DFT results

Formula  Symmetry  System  Method  Remark  Result
Th4Ge3Bi  Pm-3m  (100) surface  r2SCAN  on the ThGe side of (100), with the saddle 0.16 eV below the gas  energy barrier for dissociating gaseous NH3 on the surface (r²SCAN) 0.00 eV
orthorhombic Sn3Ba9K2O4  No. 65  (010) surface plane  r2SCAN  on (010), with the saddle 0.57 eV below the gas  energy barrier for dissociating gaseous NH3 on the surface (r²SCAN) 0.00 eV
monoclinic Zr3UC4  No. 13  (10-1) surface plane  r2SCAN  on (10−1), with the saddle 0.06 eV below the gas  energy barrier for dissociating gaseous NH3 on the surface (r²SCAN) 0.00 eV
NiAs-type TiAs  P63/mmc  (10-10) surface  r2SCAN  on (10−10), with the saddle 0.28 eV below the gas  energy barrier for dissociating gaseous NH3 on the surface (r²SCAN) 0.00 eV
CrB-type scandium monosilicide  -  (010) surface plane  r2SCAN  on (010), nearest to Sc and Si  energy barrier for dissociating gaseous NH3 on the surface (r²SCAN) 0.19 eV; r2SCAN activation energy for dissociation of adsorbed NH3 1.09 eV; r2SCAN transition-state energy for NH3 dissociation 0.19 eV
tetragonal Al4SiAs2Te  No. 82  (110) surface plane  r2SCAN  on (110), with the saddle 1.08 eV below the gas  energy barrier for dissociating gaseous NH3 on the surface (r²SCAN) 0.00 eV
rhombohedral La4Si2TeS  No. 166  (01-18) surface plane  r2SCAN  on (01−18), N next to La, H to La and Si  energy barrier for dissociating gaseous NH3 on the surface (r²SCAN) 0.04 eV; r2SCAN activation energy for dissociation of adsorbed NH3 0.90 eV; r2SCAN transition-state energy for NH3 dissociation 0.04 eV; r2SCAN dissociative adsorption energy of NH3 (adjacent fragments) -1.06 eV
monoclinic Nd5NSe4  No. 12  (10-1) surface plane  r2SCAN  on (10−1), with the saddle 0.31 eV below the gas  energy barrier for dissociating gaseous NH3 on the surface (r²SCAN) 0.00 eV